{"formula": "WMoTe₄", "case": "freestanding sheet, -1.6% biaxial strain in its plane", "xc": "PBE", "strain-induced change in total energy [meV per atom]": 6.657, "mean normal membrane stress (tension positive) [N/m]": -1.772}
{"formula": "lead(II) selenide", "sg": "#63", "case": "+1.2% uniaxial strain along [100]", "xc": "LDA", "strain-induced change in total energy [meV per atom]": 0.663, "σ (uniaxial, tension positive) [GPa]": 0.648}
{"formula": "Zn₄GeSi₃N₈", "sg": "#81", "case": "+1.6% biaxial strain in the (110) plane", "xc": "PET-OMAD-S (machine-learned potential)", "strain-induced change in total energy [meV per atom]": 6.632, "average in-plane stress (tensile positive) [GPa]": 6.207}
{"formula": "Zn2SiGeN4", "sg": "Pc", "case": "+2% biaxial strain in the (001) plane, other dimensions held", "xc": "PBEsol", "remark": "doubtful", "strain-induced change in total energy [meV per atom]": 11.83}
{"formula": "CoCuIn", "sg": "#156", "case": "+0.5% biaxial strain in the (0001) plane", "xc": "MACE-MPA-0 (machine-learned potential)", "strain-induced change in total energy [meV per atom]": 0.586, "average in-plane stress (tensile positive) [GPa]": 1.294}
{"formula": "Ga₃Al₃NP₅", "sg": "#8", "case": "+1% uniaxial strain along [010]", "xc": "PBE", "strain-induced change in total energy [meV per atom]": 0.735, "σ (uniaxial, tension positive) [GPa]": 1.265}
{"formula": "Hf₂Zr₃Se₁₀", "sg": "#12", "case": "-0.75% uniaxial strain along [010]", "xc": "PBE", "strain-induced change in total energy [meV per atom]": 0.161, "σ (uniaxial, tension positive) [GPa]": -0.562}
{"formula": "Ga₂NAs", "sg": "#115", "case": "+2.25% shear strain between [100] and [001]", "xc": "r²SCAN", "strain-induced change in total energy [meV per atom]": 2.026, "shear stress σ_s [GPa]": 1.734}
{"formula": "KLaO₂", "sg": "#166", "case": "+2.4% biaxial strain in the (10-10) plane", "xc": "PET-OMat-S+D3(BJ) (machine-learned potential)", "strain-induced change in total energy [meV per atom]": 8.355, "average in-plane stress (tensile positive) [GPa]": 2.936}
{"formula": "B1 lanthanum antimonide", "case": "+1.5% biaxial strain in the (001) plane, other dimensions held", "xc": "PET-OMat-S (machine-learned potential)", "strain-induced change in total energy [meV per atom]": 6.181, "average in-plane stress (tensile positive) [GPa]": 1.804}
{"formula": "Sn2GeSiO8", "sg": "P2/m", "case": "-2% biaxial strain in the (001) plane", "xc": "MACE-MPA-0 (machine-learned potential)", "strain-induced change in total energy [meV per atom]": 8.507, "average in-plane stress (tensile positive) [GPa]": -6.411}
{"formula": "HfTi₂VS₈", "sg": "#47", "case": "-1% biaxial strain in the (100) plane", "xc": "SevenNet-0 (machine-learned potential)", "strain-induced change in total energy [meV per atom]": 1.482, "average in-plane stress (tensile positive) [GPa]": -1.188}